Calculations on B5NAs4 (space group R3m) with DFT (PBEsol) yield a formation energy of 0.10 eV per atom.